Computed values

compound & system & theory & remark & result \\
\hline
clean Mo(110) & reaction AlMe2(OiPr) → AlMe2* + OiPr* (AlMe2(OiPr) = isopropoxodimethylaluminium), simulation cell cross-section 1.12 nm² & rev-vdW-DF2//r2SCAN+rVV10 & not checked against measurements; other bonds change too & reaction energy (from the separated reactants to the adsorbed products) -2.49 eV \\
initially bare TiN(100), after replacing 2.8 N per nm² by O & 0.71 nm² cell & rev-vdW-DF2//r2SCAN+rVV10 & - & work function 3.03 eV; change in work function from the unmodified surface -0.15 eV \\
diamond cubic Si & manganese on a lattice site, charge -1, spin 2, about Cs symmetry, nucleus: Si with 3 Si at 2.33 Å and 1 Mn at 2.43 Å, 2.43 Å from the atom with the most spin & HSE06 & may be spin-contaminated; the isotropic part lacks core polarization & isotropic ²⁹Si hyperfine coupling a 17.3 MHz; axial ²⁹Si hyperfine coupling b (A∥ = a + 2b) -0.34 MHz \\
hydrogenated amorphous silicon carbide (SiC:H) with 42% H (modelled as Si40C44H60) & reaction Si-H + HF → Si-F + H2 of one molecule with one Si-H bond, at one 1.49 Å bond picked for a low transition state, with the attacked Si bonded to H at 1.49, C at 1.86, C at 1.90 and C at 1.92 Å, and the leaving H to 1 Si & rev-vdW-DF2 on r2SCAN+rVV10 geometries & the same calculation in r2SCAN+rVV10 missed its lab check on reaction energies; the glass is a bond-switching model & reaction energy (from the free gas and the empty glass, with the by-product removed to the gas, negative if favourable) -1.34 eV \\
interstitial O at the coincidence interface of NiAl(110) with O-terminated α-quartz SiO2(0001) & solute at its lowest-energy site, one per 1.74 nm², with SiO$_2$ strained 2.9% and 0.8% to fit a 15:8 surface-cell match at 30° rotation & r²SCAN & an idealized interface, with no sites tried inside the SiO2; the partner has distorted & shortest O-Al distance from the solute 1.84 Å; shortest O-Ni distance from the solute 1.97 Å; Bader charge of the O solute -1.68 e; Voronoi volume of the O solute 10.3 Å³ \\
a-In-Zn-O (cation ratio In:Zn = 2:1) & In atom (bonded to 5 O; 3.65 Å from the defect) at interstitial H (charge +1; as a hydroxyl; nearest metals Zn at 2.7 Å, In at 2.7 Å, In at 2.9 Å, Zn at 3.0 Å and In at 3.2 Å) & LAK on r2SCAN geometries & such values missed their lab check, which had only other elements; a learned potential made the glass & quadrupole coupling C_Q of ¹¹⁵In 205 MHz \\
amorphous InGaZnO4 & Ga atom (bonded to 5 O; to 4 O without the defect; 2.53 Å from the defect) (the lower in coupling of 2 such) at interstitial H (charge -1; as a hydroxyl; nearest metals Ga at 2.5 Å, Ga at 2.5 Å, Ga at 2.8 Å, Ga at 2.9 Å and In at 3.0 Å) & r²SCAN & such values missed their lab check; a learned potential made the glass; metals trap two of the electrons, and in HSE06 such forms are almost never as stable as charge +1; includes a lasting rearrangement of the glass & quadrupole coupling C_Q of ⁷¹Ga 11.5 MHz; field-gradient asymmetry η 0.71 \\
the aqueous cleavage of the Ge-H bond of GeH(GeH3)(OH)-H (a cluster model of germanium) by HF & 3 further explicit waters, etchant at 1 mol/L, direct path with no adduct & LC-ωPBE-D3(BJ)/SMD//B3LYP-D4 & this method missed its lab check; ωB97M-V's barriers for Ge and SiGe are far above those from measured etch rates & Gibbs energy barrier at 25 °C (largest rise from the reactants or any minimum reached first) 127.5 kJ/mol; log10 of the Eyring rate per bond in s⁻¹ (25 °C, 1 mol/L of etchant) -9.5 \\